Computed values

Q: What does r2SCAN with spin–orbit coupling give for C18H26N2O10P2 (space group P-1, triclinic)?
A: The spin splitting ΔE_VB is 0.00 meV, the valence-band linear Rashba/Dresselhaus spin-splitting coefficient is 0.00 eV Å, the spin splitting Δ_CB is 0.00 meV and the conduction-band spin-splitting constant α is 0.00 eV Å.

Q: What does r2SCAN with spin–orbit coupling give for Cl2 Cs2 F4 Pd1 (space group I4/mmm, tetragonal)?
A: The spin splitting ΔE_VB is 0.00 meV, the valence-band linear Rashba/Dresselhaus spin-splitting coefficient is 0.00 eV Å, the spin splitting Δ_CB is 0.00 meV and the conduction-band spin-splitting constant α is 0.00 eV Å.